Computed values

## Lu2Ti2O7 (C2/m), -3% uniaxial strain along [001]
r²SCAN results
energy relative to the unstrained cell: 5.062 meV/atom
uniaxial stress, positive in tension: -3.723 GPa